Within HSE06 with spin–orbit coupling, GaAs0.1875Sb0.8125/Zn0.375Mg0.625Se on InP(110) (remark: this method failed a lab check: barrier for electrons) is found to have an electron barrier from the first layer into the second of 0.003 eV.

Within r2SCAN+rVV10, a cubic MnS (100)/cubic SrMnO₃ (100) stack is found to have a work of separation of 2.20 J/m², a shortest distance across of 2.20 Å and an interface dipole of -1.25 eV.

Within r2SCAN, amorphous Hf1O1.71N0.19 on monolayer WSe2 (remark: a learned potential made the glass; this method failed its lab check) is found to have an insulator density of 9.211 g/cm³ and an insulator's optical permittivity of 4.431.

Within r2SCAN with HSE06 band edges, the HfRu/CdSe (10-10) contact (remark: this method failed its lab check) is found to have an electron barrier of -0.08 eV and a hole barrier of 1.50 eV.

Within r2SCAN+rVV10 with HSE06 band edges, the MoSi2-type TaNi₂ (001)/rhombohedral BaTiO₃ (11-20) contact (remark: this method failed a lab check: a barrier's change between two metals on one substrate) is found to have an electron barrier of 0.31 eV and a hole barrier of 3.36 eV.

Within r2SCAN+rVV10, an orthorhombic Y₃Ge₄ (001)/rhombohedral GeSb₂Te₄ (0001) stack (remark: this method failed a lab check: work of separation) is found to have a work of separation of 1.02 J/m².

the tetragonal TaO₂ (100)/rhombohedral Al₆Ge₅ (10-11) contact was studied in r2SCAN+rVV10 with HSE06 band edges (remark: this method failed a lab check: a barrier's change between two metals on one substrate), where its electron barrier equals 0.68 eV and its hole barrier equals 0.13 eV.

a crystalline Mo₃TiC₄/amorphous ZrO₂ stack was studied in r2SCAN with HSE06 band edges (remark: a learned potential made the glass; doubtful), where its hole barrier equals 3.75 eV.

a L12 ScRh₃ (110)/perovskite GdGaO₃ (001) stack was studied in r2SCAN+rVV10, where its shortest distance across equals 1.97 Å and its interface dipole equals -0.34 eV.

Within r2SCAN+rVV10 with HSE06 band edges, a vertical PtTeS/GaSe heterostructure of monolayers is found to have an electron barrier from the lower sheet into the upper of -1.769 eV.

Within r2SCAN+rVV10, Sn (100)/ML MoS₂ is found to have a unrelaxed work of separation of 0.405 J/m², a spacing of 3.291 Å, a work function of the contact of 4.237 eV and a change of vacuum level on adding the sheet of 0.432 eV.

Within r2SCAN+rVV10 with HSE06 band edges, cubic SrTiO₃ (100)/trigonal AgScSe₂ (10-14) is found to have a valence offset (film less substrate) of -3.00 eV and a conduction offset (film less substrate) of -1.01 eV.

Within r2SCAN with HSE06 band edges, a crystalline MoNb/amorphous Al₂O₃ stack, interfacial oxygen 7 nm⁻² (remark: a learned potential made the glass; doubtful) is found to have a hole barrier of 3.548 eV.

a WC-type MoP (10-10)/tetragonal NaMgAs (001) stack was studied in r2SCAN+rVV10 (remark: this method failed a lab check: work of separation), where its work of separation equals 0.69 J/m².

the orthorhombic Nb₂B₃ (010)/cuprite Cu₂O (111) contact was studied in r2SCAN+rVV10 with HSE06 band edges (remark: this method failed a lab check: a barrier's change between two metals on one substrate), where its electron barrier equals 0.89 eV and its hole barrier equals 1.06 eV.

Mo (110)/Ga₂O₃ (100) (β-gallia structure) was studied in r2SCAN+rVV10 with HSE06 band edges, where its electron barrier equals 0.04 eV.

Within a dielectric-dependent hybrid with spin–orbit coupling, the interface of Ba₀.₅Sr₀.₅Zr₀.₇₅Ti₀.₂₅O₃ with PbZr₀.₅Sn₀.₅O₃, strained to Ba₀.₅Sr₀.₅Zr₀.₇₅Ti₀.₂₅O₃ (001) is found to have a hole barrier from the first layer into the second of -0.861 eV, a calculated first layer's gap of 4.444 eV and a calculated second layer's gap of 3.550 eV.

Within r2SCAN, Ti3Ta on amorphous SiO2 (remark: a learned potential made the glass) is found to have an effective work function of 3.838 eV, a work function of the parted electrode of 3.528 eV and a unrelaxed work of separation of 3.222 J/m².

a tetragonal TiAl (101)/orthorhombic MoO₃ (100) stack was studied in r2SCAN+rVV10 (remark: this method failed a lab check: work of separation), where its work of separation equals 3.44 J/m².

Ni (001)/CaWO₄ (001) (scheelite type) was studied in r2SCAN+rVV10 (remark: this method failed a lab check: a work of adhesion's change between two substrates), where its work of separation equals 1.21 J/m², its work of adhesion (at most twice the metal's surface energy) equals 1.21 J/m² and its contact angle equals 126 degrees.

Within r2SCAN with hybrid band edges, amorphous Y0.9Si0.1O1.55 on monolayer MoS2 (remark: a learned potential made the glass; this method failed its lab check) is found to have an electron barrier of 3.695 eV and a hole barrier of 0.24 eV.

Ti3Au on SiGe(110) was studied in r2SCAN, where its interface energy equals -0.04 J/m².

Within r2SCAN+rVV10, Fm-3m Pd(100) on I-42d MgSiAs2(110) is found to have a shortest distance across of 2.30 Å and an interface dipole of 0.77 eV.

Within r2SCAN with HSE06 band edges, the Ti/Si (100) contact is found to have an electron barrier of 0.32 eV and a hole barrier of 0.79 eV. In the lab, Ti on Si shows a Schottky barrier for electrons of 0.5 eV (300 K) and a Schottky barrier for holes of 0.61 eV (300 K, p-type, approximate).